Simulation summary

At the r2SCAN+rVV10 level, Ba6PSe2Br3 (space group C2/m) shows a nearest neighbours (Ba–P) of 3.14 Å, a nearest neighbours (Ba–Se) of 3.23 Å and a nearest neighbours (Ba–Br) of 3.37 Å.

At the r²SCAN level, PtPd$_7$Fe$_4$ (space group No. 2) shows a nearest neighbours (Fe–Pd) of 2.58 Å and a nearest neighbours (Fe–Pt) of 2.70 Å.

At the r²SCAN level, Au$_5$Ag$_6$Pt (space group No. 12) shows a nearest neighbours (Ag–Ag) of 2.85 Å, a nearest neighbours (Pt–Au) of 2.86 Å and a nearest neighbours (Au–Au) of 2.87 Å.

According to r2SCAN+rVV10, B$_2$F$_4$ (space group No. 14) has a nearest neighbours (B–F) of 1.32 Å.

According to r2SCAN+U+rVV10, CrSbI$_6$ (space group No. 5) has a nearest neighbours (Cr–I) of 2.75 Å and a nearest neighbours (Sb–I) of 3.00 Å.

According to r2SCAN+rVV10, C$_{28}$H$_{32}$N$_{16}$ (space group No. 2) has a nearest neighbours (C–H) of 1.08 Å, a nearest neighbours (N–N) of 1.31 Å, a nearest neighbours (C–N) of 1.33 Å and a nearest neighbours (C–C) of 1.38 Å.

At the r2SCAN+U level, KGeWO$_5$ (space group No. 15) shows a nearest neighbours (Ge–O) of 1.76 Å, a nearest neighbours (W–O) of 1.92 Å and a nearest neighbours (K–O) of 2.60 Å.

According to r2SCAN+rVV10, orthorhombic BiSbSe3 (space group Pnma) has a nearest neighbours (Sb–Se) of 2.60 Å and a nearest neighbours (Bi–Se) of 2.78 Å.

According to r²SCAN, Cu$_3$Mn$_2$Ge (space group No. 194) has a nearest neighbours (Cu–Cu) of 2.37 Å, a nearest neighbours (Cu–Ge) of 2.43 Å and a nearest neighbours (Mn–Cu) of 2.79 Å.

At the r²SCAN level, Ir$_3$AlBa$_2$O$_{12}$ (space group No. 166) shows a nearest neighbours (Al–O) of 1.84 Å, a nearest neighbours (Ir–O) of 1.86 Å and a nearest neighbours (Ba–O) of 2.88 Å.

At the r²SCAN level, MoBaO$_4$ (space group No. 12) shows a nearest neighbours (Mo–O) of 1.76 Å and a nearest neighbours (Ba–O) of 2.64 Å.

According to r²SCAN, IrNiFe$_2$ (space group No. 47) has a nearest neighbours (Fe–Ni) of 2.55 Å and a nearest neighbours (Fe–Ir) of 2.58 Å.